Compound & Case & Theory & Remark & ¹⁷O quadrupole coupling constant (C_Q) [MHz] \\
\hline
amorphous InGaZnO$_4$ quenched at 270 K/ps & O atom (bonded to 1 In, 1 Ga and 1 Zn; to 2 In, 1 Ga and 1 Zn without the defect; 3.15 Å from the defect) at an O vacancy (charge 0; the missing O was bonded to 1 In, 1 Ga and 1 Zn; nearest metals Zn at 1.3 Å, Ga at 2.0 Å, In at 2.4 Å, Ga at 3.2 Å and Ga at 3.5 Å) & LAK on r2SCAN geometries & such values missed their lab check; a learned potential made the glass & 5.29 \\